Calculated properties

compound & symmetry & method & lattice parameter a [Å] & c lattice constant [Å] \\
\hline
hexagonal N$_4$Ta$_3$V & P-6m2 & r2SCAN & 2.899 & 11.28 \\